Computed values

monoclinic Ga2 N1 P1 (#8), +2% uniaxial strain along [100] by PET-OMat-S (machine-learned potential) => volume 16.1 Å³/atom
scheelite sodium perrhenate by DFT (PBE) (remark: doubtful) => hole mass (harmonic mean over directions) 4.032 m_e
monoclinic O6 Si1 Ti2 (#5), -3% uniaxial strain along [001] by DFT (PBE) => theoretical smallest direct gap 3.581 eV
triclinic Ge1 N8 Si1 Sn2 Zn4 (#1), -3% biaxial strain in the (001) plane, other dimensions held by PW91 => mean electron mass 0.18 m_e
monoclinic Br4 Cu1 In1 (#12), at 0.5 GPa by PBE+D3(BJ) (remark: doubtful) => hole mass (harmonic mean over directions) 1.874 m_e
orthorhombic Al1 Ga1 In1 N3 (#36), +1.5% biaxial strain in the (010) plane, other dimensions held by HSE06@PBE => theoretical band gap 2.43 eV
hexagonal Mo1 Pt1 S4 (#187), -0.8% uniaxial strain along [11-20] by PBE+D3(BJ) => volume 17.8 Å³/atom
cubic Li3 Y1 (#225) by PW91 => density of states within about 0.2 eV of the Fermi level 1.217 states/eV per atom, mean Fermi velocity 2.763 10⁵ m/s, elastic constant C11 15.69 GPa, elastic constant C12 23.90 GPa, elastic constant C44 1.69 GPa
cubic perovskite potassium lead tribromide (#221) by DFT-LDA (remark: doubtful: it includes the strain energy of another functional's geometry) => energy of formation -1.37 eV/atom
tetragonal Al3 Co2 Fe1 Ni2 (#107), +1.6% uniaxial strain along [100], other dimensions held by MACE-MPA-0 (machine-learned potential) => energy relative to the unstrained cell 2.839 meV/atom, uniaxial stress, positive in tension 4.709 GPa
silicon-XII by DFT (PBEsol) => bulk modulus 86 GPa; vs experiment: bulk modulus 108 GPa (Si-XII (r8), pressure derivative fixed at 5, compression)
HFeSe2 (Pnnm), +2.4% biaxial strain in the (001) plane by DFT (PBEsol) => density of states within about 0.2 eV of the Fermi level 0.530 states/eV per atom, spin polarisation near the Fermi level -7.92 %, largest spin moment on one atom 0.791 μB, energy relative to the unstrained cell 9.786 meV/atom, mean in-plane stress, positive in tension 4.460 GPa
orthorhombic Al4 Au4 Gd2 La1 (#71) by PBE+U => lattice constant a 4.081 Å, lattice constant b 4.548 Å, lattice constant c 26.26 Å
trigonal Al2 Ga5 In1 S8 (#156) by PET-OMAD-S+D3(BJ) (machine-learned potential) => elastic constant C44 13.53 GPa, Poisson's ratio (Hill average) 0.264
Pd6GeSi2 (P-62m) by DFT (PBEsol) => energy of formation -0.68 eV/atom
monoclinic C2 Ge2 Si3 Ta1 (#6) by SevenNet-l3i5 (machine-learned potential) => lowest optical phonon at the zone centre (negative if imaginary) 73.40 cm⁻¹